{"compound": "Hf(NEt2)4 adsorbed on amorphous Al2O3 with 7.2 OH per nm²", "system": "coverage 0.45 per nm², intact", "method": "r²SCAN+rVV10", "remark": "one small patch, and a learned potential made the glass; the surface is metastable, as it has a lower form; at best metastable, as a reacted form is lower in r2SCAN+rVV10", "adsorption-induced deformation energy of the surface [eV]": 0.31, "adsorbate strain energy (distortion/interaction analysis) [eV]": 0.77, "adsorbate-surface interaction energy E_int at the adsorbed geometry [eV]": -2.53, "nonlocal dispersion contribution to the adsorption energy [eV]": -1.03}
{"compound": "Al3Sc (scandium trialuminide)", "space_group": "Pm-3m", "system": "vacancy-mediated migration of molybdenum, replacing aluminum, with an aluminum-site vacancy as its partner", "method": "optB86b-vdW on r²SCAN geometries", "remark": "not checked against measurements", "Eb(solute–vacancy), with Eb > 0 for attraction [eV]": 0.10}
{"compound": "gaseous Mo(CH3)I3", "method": "PBE0-D3(BJ)//ωB97X-D3(BJ)", "remark": "the singlet is spin-contaminated, so the true gap may be twice this", "singlet–triplet splitting E(S) − E(T) [kJ/mol]": 36.7}
{"compound": "aqueous-phase reaction of F⁻ with SiH2(OH)-SiF3 (Si cluster model) that breaks the Si-Si bond", "system": "1 M etchant, 3 more waters treated explicitly, associative channel", "method": "DLPNO-CCSD(T)/CBS//B3LYP-D4 plus ωB97M-V/SMD solvation", "remark": "this method missed its lab check", "free energy of activation ΔG_act (25 °C, max. rise from reactants or any prior minimum) [kJ/mol]": 36.5, "decadic logarithm of the Eyring–Polanyi rate per bond in s⁻¹ at 25 °C with etchant at 1 mol dm⁻³": 6.4}
{"compound": "amorphous In-Ga-Zn oxide (In:Ga:Zn = 2:1:2)", "system": "O atom (bonded to 2 In and 1 Ga; 3.51 Å from the defect) at interstitial H (charge +1; as a hydroxyl; nearest metals Ga at 2.3 Å, Ga at 2.5 Å, Zn at 2.7 Å, Ga at 3.3 Å and In at 3.3 Å)", "method": "r2SCAN meta-GGA", "remark": "not checked against measurements; a learned potential made the glass; includes a lasting rearrangement of the glass; without the cell's charged background, about 0.2 eV higher per unit of positive charge; with the core hole its sign may differ", "initial-state O 1s core-level binding energy shift relative to the O average in the defect-free film [eV]": 0.03, "initial-state O 1s core-level binding energy shift relative to the same atom in the defect-free structure [eV]": 0.10}
{"compound": "a-HfO2 slab with 6.7 surface OH per nm²", "system": "reaction O-H* + Hf(MeCp)2Me(OMe) → O-Hf(MeCp)2(OMe)* + CH4 (Hf(MeCp)2Me(OMe) = methoxo(methyl)bis(methylcyclopentadienyl)hafnium) at a full inhibitor layer of aniline (bound by aniline + OH* → C6H6N* + H2O; 4.2 per nm²), less one molecule per cell,, cell footprint 1.19 nm²", "method": "HSE06-D3(BJ)//r²SCAN+rVV10", "remark": "not checked against measurements; a surface atom is drawn up, over an unknown barrier; one patch of a glass that a learned potential made", "reaction energy before product desorption, relative to the separated reactants [eV]": -0.55, "reaction energy to the fully separated products, referenced to the separated reactants [eV]": -0.64}
{"compound": "C (carbon)", "space_group": "Fd-3m", "system": "C primary knock-on atom (PKA), single 35.7 eV recoil event, 4 C nearest neighbours, 184-atom supercell at 0 K, initial velocity ~3° from [111] and 3° from the vector to one of those neighbours, aimed to miss the C atom 1.5 Å ahead by 0.1 Å", "method": "r2SCAN meta-GGA", "remark": "not checked against measurements", "excess potential energy ΔE_pot over the pristine lattice at the trajectory's highest-energy snapshot [eV]": 28.57}
{"compound": "clean NiAl(110) surface", "system": "surface Ni atom (bonded to H, 6 Al and 4 Ni, and to Si of the adsorbate; level with the adsorbate-free surface's top heavy atom; one of 2 alike) beside intact adsorbed SiH3(NEt2), areal coverage of 1.08 per square nanometer", "method": "PBEsol ΔSCF on r²SCAN+rVV10 geometries", "remark": "its lab check passed, but had no case like this", "Ni 2p3/2 XPS peak position on a Fermi-referenced binding-energy scale calibrated with one measured line [eV]": 853.36, "Ni 2p3/2 core-level shift with respect to the substrate line [eV]": 0.49}
{"compound": "pristine TiN(100)", "system": "ordered monolayer of the phosphonic acid C6H7O3P (R-PO(OH)2 → RPO3H* + ½ H2, R = phenyl)", "method": "r²SCAN+rVV10 on rev-vdW-DF2 geometries", "remark": "this kind of calculation missed its lab check", "most stable coverage by energy per molecule (among 3.2, 3.74 and 4.48) [molecules/nm²]": 3.74}
{"compound": "sublimation 1/2 Zn2(C7H14NS2)4(s) → ZnC14H28N2S4(g) (C7H14NS2 has SMILES CCCCCCNC(=S)[S-])", "system": "molecular crystal, SG P-1, 1 f.u./primitive cell", "method": "rev-vdW-DF2", "remark": "this method missed its lab check on differences between like compounds; this functional's sublimation energies depend on the pseudopotentials", "static sublimation energy without vibrational contributions [kJ/mol]": 223.1, "sublimation enthalpy at 298 K, estimated as the static lattice energy magnitude minus 2RT [kJ/mol]": 218.1}
{"compound": "Ge-doped rocksalt GaN with Ge on 18.8% of cation sites and charge-compensating cation vacancies on 6.25%", "system": "no applied stress, one SQS realization with cell contents Ga36Ge9N48", "method": "r²SCAN+rVV10", "remark": "not checked against measurements", "lattice parameter a [Å]": 4.201}
{"compound": "gas-phase DEA reaction OsOCl4 + e⁻ → OsCl4 + O⁻", "method": "PBE0-D3(BJ)//ωB97X-D3(BJ)", "remark": "not checked against measurements; a ground state's spin is unsure", "thermochemical threshold Eth(0 K) [eV]": 3.12}
{"compound": "gas-phase reaction AlBr → Al + Br", "method": "r²SCAN-D4//PBE0-D3(BJ)", "remark": "not checked against measurements", "reaction enthalpy at 298 K [kJ/mol]": 435.9}
{"compound": "yttrium-doped GaN, hexagonal BN-like polymorph with planarity enforced, 16.7% cation-site doping", "system": "lattice-matched in plane to wurtzite (0001), biaxially strained by -2%, one SQS supercell (Ga40Y8N48)", "method": "r²SCAN+rVV10", "effective coordination number (ECN) of Ga": 3.2, "average bond length of Ga [Å]": 1.854, "effective coordination number (ECN) of Y": 4.2, "average bond length of Y [Å]": 2.206, "effective coordination number (ECN) of N": 2.9, "average bond length of N [Å]": 1.872}
{"compound": "hydroxylated (101) face of α-cristobalite (SiO2) bearing 4.9 Q³ silanols per nm²", "system": "etch step (*O)2TiF2 + HF(g) + H2O(g) → (*O)TiF3 + *OH + H2O(g) (HF breaking the Ti-O back bond, with H2O as the proton's relay; once the site has reacted with 1 HF; Ti in place of the reacting Si atom; the site also has a dative bond to *OH), computational cell spanning 1.63 nm² in the surface plane", "method": "HSE06-D3(BJ)//r²SCAN+rVV10 with a ωB97M-V cluster correction", "remark": "r2SCAN+rVV10 missed its lab check on barriers", "E_act (adsorbed reactants → TS) [eV]": 0.59, "saddle-point energy relative to the separated-reactant asymptote [eV]": -0.68, "reverse activation energy relative to the adsorbed products [eV]": 0.16, "ΔE_overall (maximum of later-state minus earlier-state energy, incl. desorption) [eV]": 0.90}
{"compound": "gas-phase reaction Mo(acac)3 → Mo(acac)2(CH3) + CH3C(O)CHCO", "system": "acac: acetylacetonate", "method": "r²SCAN+rVV10//PBE0-D3(BJ)", "remark": "not checked against measurements", "reaction enthalpy at 298 K [kJ/mol]": 315.1}